Calculations on a (11-20) slab of rhombohedral Sc$_{4}$IrCu$_{2}$In (space group #166) (7.0 Å film) with PBEsol yield a surface energy σ of 1.40 J m-2.
With rVV10, we obtain for an antimony substitutional on germanium (Sb$_{\mathrm{Ge}}$) (site 3 of 3) in triclinic Ge$_{3}$Bi$_{2}$Te$_{6}$ (space group #1) (1 in 9) a lattice parameter a of 4.383 Å, a lattice parameter b of 4.382 Å, a c-axis length of 21.77 Å, a mean dopant-site bond length (CN = 3) of 3.008 Å and a relative change in volume per atom of 0.721 %.
With optB88-vdW, we obtain for Bi substituting for Se (next to 3 Hf) in HfZrSe2Te2 (space group P-3m1) (1 in 16) a density of states N(E) averaged over approximately E$_{F}$ ± 0.4 eV of 0.257 states/eV per atom.
Calculations on a (100) slab of tetragonal Co$_{2}$NiAl$_{5}$ (space group #107) (7.9 Å film) with HSE06 yield a work function Φ of 4.61 eV.
Calculations on an oxygen substitutional on nitrogen (O$_{\mathrm{N}}$) (next to 5 Al and 1 Ga) in tetragonal GaAl$_{2}$N$_{3}$ (space group #129) (1 in 24) with HSE06 yield a theoretical highest occupied to lowest unoccupied eigenvalue gap of 0.000 eV.
Calculations on the (110) surface of Hf5Pd3 (space group P4/mmm) (4.6 Å film) with r2SCAN+SOC yield a density of states N(E) averaged over approximately E$_{F}$ ± 0.2 eV of 0.967 states/eV per atom.
With SOGGA, we obtain for triclinic CoNi$_{3}$Pt$_{4}$Se$_{16}$ (space group #1) (remark: doubtful: it includes the strain energy of another functional's geometry) a formation energy from the elements of -0.35 eV per atom.
Calculations on O substituting for F in K2PdF4 (space group P4/mmm) (1 in 16) with mBEEF yield a total magnetic moment per cell of 1 μ_B and a maximum local spin moment of 0.558 μ_B.